Calculated properties

unsupported 8-cation-layer (101) slab cleaved from ferroelectric o-ZrO₂ (Pca21), polar axis c, with 1 × (F⁻ added on the positive face and O replaced by F on the negative face) per 37 Å² cell | HSE06 on r²SCAN+rVV10 geometries (remark: not checked against measurements; the k-mesh can miss a band edge) | electron affinity (EA) based on the bulk conduction band edge, on the face with positive polarisation charge: 2.11 eV | electron affinity (EA) based on the bulk conduction band edge, on the face with negative polarisation charge: 2.78 eV
freestanding HfO₂ membrane with (100) faces and 3 cation layers, derived from the antipolar orthorhombic Pbca polymorph, indexed on a 10.0 × 5.2 × 5.0 Å cell, bare | one-shot HSE06 on r²SCAN+rVV10 orbitals and geometries (remark: not checked against measurements; it may have no barrier to the lower form; only metastable; the k-mesh can miss a band edge) | E_EA from the bulk CB edge on the high-vacuum-level side of the film: 2.67 eV | bulk-referenced electron affinity (lower-vacuum-level side): 2.43 eV
unsupported 4-cation-layer (101) slab cleaved from ferroelectric o-Hf₀.₅Zr₀.₅O₂ (Pca21), polar axis c, Hf and Zr in alternate planes, 1×2 cell, with 1 × (O²⁻ added on the positive face and O²⁻ taken off on the negative face) per 74 Å² cell | HSE06 on r²SCAN+rVV10 geometries (remark: not checked against measurements; it may have no barrier to the lower form; only metastable; the k-mesh can miss a band edge) | electron affinity (EA) based on the bulk conduction band edge, on the face with positive polarisation charge: 1.80 eV | electron affinity (EA) based on the bulk conduction band edge, on the face with negative polarisation charge: 1.61 eV